DFT results

Si(001)-(2×1):Cl with rebonded SB steps, reaction H2(g) + Cl* → H* + HCl(g) (exchange with a surface group; the two bonds swap partners) at a surface Si atom that is rebonded to a step, A = 4.73 nm² per surface cell; transition-state theory on ωB97M-V//r²SCAN+rVV10 (remark: not checked against measurements); log10 of the gas-surface reaction rate in s⁻¹ per free site at a reactant gas pressure of 1 Torr and 400 °C: -10.7; log10 of the gas-surface reaction rate in s⁻¹ per free site at a reactant gas pressure of 1 Torr and 600 °C: -7.2; log10 of the gas-surface reaction rate in s⁻¹ per free site at a reactant gas pressure of 1 Torr and 800 °C: -5.1; log10 of the gas-surface reaction rate in s⁻¹ per free site at a reactant gas pressure of 1 Torr and 1000 °C: -3.5
ZrO2 in P42/nmc, Mn on Zr's site; HSE06 (remark: this method missed its lab check on levels); PL FWHM (300 K, electron capture, initial charge -1): 0.88 eV
HfSiO4 layer on the (001) surface of silicon, Hf atom (bonded to 6 O at 1.97 to 2.68 Å; 3.1 Å into the amorphous HfSiO4 from the interface) in a stack; r²SCAN ΔSCF on HSE06 geometries (remark: atoms' shifts narrowly missed their lab check; one small model of the interface; the frozen core made Hf's shifts 21% too large in test molecules); core-level shift (CLS) of Hf 4f from its mean binding energy at interior sites of the amorphous HfSiO4: -0.53 eV
InGaZnO4 (amorphous, quench rate = 3 K/ps), 16 O atoms (those within 4 Å of the defect) at an O vacancy holding one H (charge -1; as H on metal; the missing O was bonded to 2 Ga and 1 Zn; nearest metals Zn at 1.4 Å, Ga at 1.4 Å, Ga at 2.0 Å, Zn at 3.4 Å and Zn at 3.7 Å); r2SCAN (remark: not checked against measurements; a learned potential made the glass; it may ionize in a larger cell; metals trap two of the electrons, and in HSE06 such forms are almost never as stable as charge +1; without the cell's charged background, about 0.2 eV higher per unit of positive charge); mean O 1s ΔBE (initial state, same atoms, defective minus defect-free): -0.11 eV